First-principles data

r²SCAN predicts that tetragonal Cs2PdI6 (space group I4/mmm) (-1% (001) biaxial strain) (remark: doubtful: the gap is so narrow that the bands may be inverted) has a hole mass (harmonic mean over directions) of 0.942 m_e.

GGA-PBE gives Cs2BiSbO4 (space group C2) (remark: doubtful) a hole mass (harmonic mean over directions) of 3.400 m_e.

GGA-PBE gives orthorhombic Ba4SrZr5O15 (space group Cmmm) (remark: doubtful) a hole mass (harmonic mean over directions) of 1.304 m_e.

PBE+D3(BJ) predicts that Rb2CaSnIBr5 (space group Pmmm) has a hole mass (harmonic mean over directions) of 0.142 m_e.

LDA predicts that orthorhombic HfF2I2 (space group Cmmm) (under an applied pressure of 1 GPa) has a hole mass (harmonic mean over directions) of 0.642 m_e.

GGA-PBE predicts that monoclinic lutetium tantalate (space group P2/c) (remark: doubtful) has a hole mass (harmonic mean over directions) of 2.109 m_e.

GGA-PBEsol gives rhombohedral AlBiFe2O6 (space group R3) a hole mass (harmonic mean over directions) of 1.529 m_e and a largest spin moment on one atom of 3.642 μB.

PBE+D3 gives tetragonal LiAgIn2Te4 (space group I-4) a hole mass (harmonic mean over directions) of 0.211 m_e, a shear modulus (Hill average) of 12.79 GPa, a Young's modulus (Hill average) of 34.24 GPa, an elastic constant C11 of 44.86 GPa and an elastic constant C12 of 29.43 GPa.